Computed values

With rev-vdW-DF2, we obtain for Ti₂MoWS₂Te₆ (Cm, #8) (remark: doubtful: it includes the strain energy of another functional's geometry) an energy relative to the composition-weighted average of TiMoSTe₃ and TiWSTe₃ in their P3m1 forms of -0.566 meV per atom.